First-principles data

* orthorhombic Br1 Cd1 Hg1 P1 [Pmm2, orthorhombic], +1.5% uniaxial strain parallel to [010]: rSCAN calculated smallest direct gap 1.292 eV